Compound, Space group, Case, Functional, Remark, Result
unimolecular decomposition of TeOBr2(g) to TeBr2(g) and O(g), -, -, PBE0-D3(BJ)//ωB97X-D3(BJ), not checked against measurements, 0 K bond dissociation energy 3.49 eV
"SiHMe3 adsorbed on TiN(111), with a full layer of O in the places of the next N, and H on one O in three", -, "coverage 1.08 per nm², intact", r²SCAN+rVV10, an idealized termination, "minimum non-bonding H···H separation, adsorbate to surface 2.05 Å"
"amorphous multicomponent oxide with In, Ga and Zn cations in a mole ratio of 4:2:3", -, "In atom (bonded to 5 O and 1 H; to 6 O without the defect; 2.00 Å from the defect) at an O vacancy holding one H (charge +1; as H on metal; the missing O was bonded to 2 In and 2 Zn; nearest metals In at 2.0 Å, Zn at 2.2 Å, In at 2.3 Å, Zn at 2.6 Å and In at 3.4 Å)", r2SCAN, "not checked against measurements; a learned potential made the glass; without the cell's charged background, about 0.2 eV higher per unit of positive charge; with the core hole its sign may differ", "In 1s binding energy shift in the initial-state approximation, relative to the In mean in the pristine film 0.50 eV; initial-state ΔBE(In 1s) vs. the same atom without the defect 0.36 eV"
α-aluminum(III) oxide, No. 167, "H replacing O (H_O), charge +1, no free-carrier scattering, 1e20 defects/cm³", PBEsol (partly with r²SCAN force constants) + T-matrix and Boltzmann transport, the same calculation in r2SCAN missed its lab check on dopants that give free carriers; the defect's scattering is probably a little low, κ_lat perpendicular to c at 300 K 33.1 W/m·K; κph(300 K) along c 33.8 W/m·K
anatase TiO2 with 1 Y for Ti and 1 V for Ti in 8 formula units, -, "lowest arrangement found, stress-free, space group Cm", r²SCAN+rVV10, not checked against measurements; functionals give different space groups, effective coordination number of Y 5.8; maximum atomic displacement of Y relative to its ideal position 0.00 Å; ⟨V–X⟩ bond length 1.790 Å; shortest bond distance involving vanadium 1.726 Å; effective coordination number of V 4.8; maximum atomic displacement of V relative to its ideal position 0.33 Å
bare monoclinic ZrO2(-111), -, "ordered monolayer of the sulfonic acid C18H38O3S (R-SO3H → RSO3* + H*, R = octadecyl, H* on a surface anion), 2.25 molecules per nm², 1 per cell", rev-vdW-DF2, this kind of calculation missed its lab check; such tilts were far too large, tail tilt angle θ from the surface normal 67 degrees
the reaction Al(CH3CH(CH2)CH3)3* + TiF4* → Al(CH3CH(CH2)CH3)3F* + TiF3* on Al-terminated Al3Ti(110), -, -, r²SCAN+rVV10//rev-vdW-DF2, this method puts whole depositions too far uphill; may include the slab's own magnetism, "reaction energy relative to isolated adsorbed species, without coadsorbate interactions 0.26 eV"
disilicon dinitride oxide, No. 36, "B replacing Si (B_Si), charge +1, spin 1, about C1 symmetry", PBEsol on HSE06 geometries, -, integrated spin density summed over all B sites -0.01 electrons; integrated spin density summed over all N sites 1.72 electrons; integrated spin density summed over all O sites 0.29 electrons; integrated spin density summed over all Si sites 0.01 electrons
the gas-phase dissociative electron attachment e⁻ + AsFCl → AsF⁻ + Cl, -, -, B2GP-PLYP-D3(BJ)//ωB97X-D3(BJ), not checked against measurements, thermochemical threshold Eth(0 K) 2.29 eV
"Sn(NMe2)4 adsorbed on bare Si0.5Ge0.5(100), with buckled dimers (p(2×2))", -, "coverage 0.82 per nm², reacted: split into SnC6H18N3 (on Ge and Si) and C2H6N (on Si), 1 Sn-N bond opened", rev-vdW-DF2//r²SCAN+rVV10, the same calculation in r2SCAN+rVV10 missed its lab check; one random arrangement of the alloy; other products may be lower, reactive adsorption energy E_ads vs. gas-phase adsorbate (more negative = stronger binding) -4.66 eV
gas-phase dissociation Rh(MeCp)2⁻ → Rh(MeCp) + MeCp⁻, -, -, ωB97M-V//ωB97X-D3(BJ), not checked against measurements; a ground state's spin is unsure, dissociation energy D_0 2.33 eV
O_i in amorphous InGaZnO4 with a low mass density of 4.75 g/cm³, -, mean over sites, HSE06, "a learned potential made the glass; not checked against measurements, and a related check on crystals missed; the RPA puts such levels lower in energy", transition level (0/2-) below Ec 1.11 eV